DFT results

Pd12Mn3Sb (No. 123) / DFT-r2SCAN / average Bader charge of Mn 0.97 e / average Bader charge of Pd -0.30 e / average Bader charge of Sb 0.69 e